Task: estimate the HSEsol result for ordered Si0.5Ge0.5 in No. 15.
Answer: calculated bandgap energy 1.0 eV
When Si0.5Ge0.5 (alloy, amorphous) is measured, the optical gap is 1.45 eV (film, hydrogenated a-Si,Ge:H, about 50 at.% Ge, glow discharge, Tauc plot).

Q: What does r²SCAN give for AsNbTi in No. 129 (constrained to the ScNbAs lattice)?
A: The calculated bandgap energy is 0.0 eV.